First-principles data

HSE06 run on Sn2SeS3 [R-3m] finished: ρ_calc = 4.667 g cm⁻³, avg. NN distance rNN = 2.592 Å, cell parameter a = 7.518 Å, c = 18.00 Å, average distance from S to its 3 nearest neighbors = 2.574 Å, average distance from Se to its 3 nearest neighbors = 2.688 Å
PBEsol run on Sc6Co3In2Ga [Cmmm] finished: ρ_calc = 5.851 g cm⁻³, avg. NN distance rNN = 2.757 Å, cell parameter a = 4.476 Å, b lattice parameter = 13.43 Å, c = 7.045 Å, average distance from In to its 12 nearest neighbors = 3.074 Å
PBEsol run on LuAg2In [I4/mmm] finished: ρ_calc = 10.66 g cm⁻³, avg. NN distance rNN = 2.946 Å, average of the 8 shortest interatomic distances from the Lu site = 2.946 Å
PBEsol run on PbMg4Te2SSe2 [Cm] finished: ρ_calc = 5.302 g cm⁻³, avg. NN distance rNN = 2.759 Å, cell parameter a = 13.47 Å, b lattice parameter = 4.038 Å, c = 9.927 Å, lattice angle β of the conventional cell = 119.6 °
r2SCAN run on CaCd2Zn2Te5 [Imm2] finished: ρ_calc = 5.045 g cm⁻³, avg. NN distance rNN = 2.762 Å, cell parameter a = 4.523 Å, b lattice parameter = 4.535 Å, c = 33.18 Å, average of the 4 shortest interatomic distances from the Ca site = 3.031 Å
r²SCAN+rVV10 run on TiHf2S2Se4 [C2] finished: ρ_calc = 6.187 g cm⁻³, avg. NN distance rNN = 2.526 Å, cell parameter a = 6.322 Å, b lattice parameter = 10.93 Å, c = 6.098 Å, lattice angle β of the conventional cell = 90.11 °
r2SCAN run on CdMnP [P4/nmm] finished: ρ_calc = 6.276 g cm⁻³, avg. NN distance rNN = 2.536 Å, cell parameter a = 4.158 Å, c = 6.071 Å, average of the 9 shortest interatomic distances from the Cd site = 2.934 Å
r2SCAN run on HfScAu8Zn2 [P-1] finished: ρ_calc = 15.30 g cm⁻³, avg. NN distance rNN = 2.772 Å, cell parameter a = 4.997 Å, b lattice parameter = 6.990 Å, c = 7.115 Å, average distance from Hf to its 10 nearest neighbors = 2.870 Å
r2SCAN run on Cu3Au-type HfPt3, (001)-plane biaxial strain: -0.75% finished: ρ_calc = 19.87 g cm⁻³, avg. NN distance rNN = 2.812 Å, minimum first-shell distance around Hf = 2.812 Å, longest Hf–X distance (X = first-shell neighbor) = 2.833 Å, out-of-plane strain ε⊥ for the (001) orientation = 0.724 %
r2SCAN run on YCo2SiSb [I4mm] finished: ρ_calc = 7.029 g cm⁻³, avg. NN distance rNN = 2.453 Å, cell parameter a = 4.078 Å, c = 10.13 Å, average of the 5 shortest interatomic distances from the Sb site = 2.521 Å
r2SCAN run on La2Zn3Cd [P-6m2] finished: ρ_calc = 6.790 g cm⁻³, avg. NN distance rNN = 2.904 Å, cell parameter a = 4.727 Å, c = 7.410 Å, average distance from Cd to its 3 nearest neighbors = 2.729 Å, average distance from Zn to its 3 nearest neighbors = 2.729 Å
r2SCAN run on Ga2CS [I-42d], (100)-plane biaxial strain: -2.4% finished: ρ_calc = 4.965 g cm⁻³, out-of-plane strain ε⊥ for the (100) orientation = 2.108 %